DFT results

crystal	case	functional	r(B–H) for the bond being formed [Å]	Mayer bond order of the incipient B···H bond
transition state for the gas-phase ligand-exchange reaction GeH4 + BCl3 → GeH3Cl + BHCl2	S = 0 pathway	ωB97X-D3(BJ)	1.26	0.60